Computed values

According to r²SCAN on r²SCAN+rVV10 geometries, a free-standing (110) slab of polar orthorhombic (Pca21) ZrO<sub>2</sub> with 6 cation layers (polar axis c, bare) (remark: not checked against measurements) has an E<sub>surf</sub> (mean of both faces) of 1.64 J m-2, an energy with respect to the bulk monoclinic (P21/c) phase of 683.5 meV per cation, a ΔE<sub>bulk</sub> of the parent phase relative to the m-phase (P21/c) of 50.0 meV per cation and an absolute vacuum-level difference between the two surfaces of 0.00 eV.

According to HSE06 on r²SCAN+rVV10 geometries, a freestanding (011)-oriented monoclinic HfO<sub>2</sub> (P21/c) thin film with a thickness of 8 cation layers (at -3% biaxial strain, bare) (remark: not checked against measurements) has an E<sub>surf</sub> (mean of both faces, relative to the equally strained crystal) of 1.59 J m-2, an energy relative to the unstrained bulk monoclinic (P21/c) phase of 518.7 meV per cation, a total energy of the uncleaved crystal at matching strain relative to that of undeformed monoclinic bulk (space group P21/c) of 83.6 meV per cation and an absolute vacuum-level difference between the two surfaces of 0.00 eV.

According to PBEsol on r²SCAN+rVV10 geometries, a free-standing (110) slab of polar orthorhombic (Pca21) Hf<sub>0.5</sub>Zr<sub>0.5</sub>O<sub>2</sub> with 8 cation layers (polar axis c, Hf and Zr in alternate planes, at +3% biaxial strain, bare) (remark: not checked against measurements) has an E<sub>surf</sub> (mean of both faces, relative to the equally strained crystal) of 1.45 J m-2, an energy relative to the unstrained bulk monoclinic (P21/c) phase of 577.7 meV per cation, a total energy of the uncleaved crystal at matching strain relative to that of undeformed monoclinic bulk (space group P21/c) of 135.8 meV per cation and an absolute vacuum-level difference between the two surfaces of 0.00 eV.